r2SCAN run on S substituting for Ir at the metastable form of the coincidence interface of IrAl(110) with O-terminated α-quartz SiO2(0001), one solute atom per 1.27 nm², with SiO₂ strained 1.4% and -0.6% to fit a 10:6 surface-cell match at 0° rotation (remark: not checked against measurements; an idealized interface, with no sites tried inside the SiO2; the partner has distorted; the clean interface may be only metastable; the host has moments that may be an artifact; the fracture surfaces are metastable; a lower, rearranged form isn't counted; the conductor would break within itself first; the bare oxygen-rich face may have a lower form) finished: fracture-surface segregation energy of a substitutional solute relative to bulk IrAl, solute on the IrAl side (negative if bound) = -6.17 eV